When an O atom (bonded to 2 Ga and 1 Zn; 2.48 Å from the defect) at an O vacancy with one H 4.3 Å away (charge +1; as H on metal; the missing O was bonded to 3 Ga and 1 Zn; the metals nearest to the vacant site are Ga at 2.1 Å, Zn at 2.2 Å, Ga at 2.4 Å, Ga at 2.5 Å and Ga at 3.1 Å) in low-density a-InGaZnO4 (ρ = 5.53 g/cm³) is calculated with r2SCAN meta-GGA (remark: such values missed their lab check; a learned potential made the glass; the structure isn't a minimum in HSE06), the quadrupole coupling C_Q of ¹⁷O is 5.45 MHz and the field-gradient asymmetry η is 0.56. When the beryllium-nitrogen pair (Be_B–N_B) in h-BN (No. 194) (at the measured lattice, charge 0, spin 1/2, about Cs symmetry, nucleus: N with 3 B at 1.43 to 1.44 Å, 2.89 Å from the atom with the most spin) is calculated with PBEsol on HSE06 geometries, the isotropic ¹⁴N hyperfine coupling a is 0.36 MHz, the axial ¹⁴N hyperfine coupling b (A∥ = a + 2b) is 1.85 MHz and the net spin on the atom (in its Voronoi cell) is 0.035 electrons. We ran r2SCAN+rVV10 with PBEsol's Born charges and ε∞ on rutile TiO2 with 2 Y for Ti and 1 W for Ti in 16 formula units (lowest arrangement found, stress-free, space group P1, the ideal rutile cell's axes a ≤ b, single domain at 0 K and fixed strain) (remark: this method missed its lab check; the rutile cell can't hold a distortion that may lower it; the cell is polar, so this may be a frozen ferroelectric's response; undoped rutile TiO2 comes out much too soft) and found that its mean static permittivity is 163, its static permittivity along a is 160, its static permittivity along b is 136 and its static permittivity along c is 194. When beta-Si3N4 (10-10) surface bearing 4.5 NH2 and 4.5 NH per nm² (surface unit cell of 1.32 nm²) is calculated with r2SCAN+rVV10, the highest occupied level of the slab's upper half (relative to vacuum) is -4.79 eV and the lowest unoccupied level of the slab's upper half (relative to vacuum) is -0.71 eV.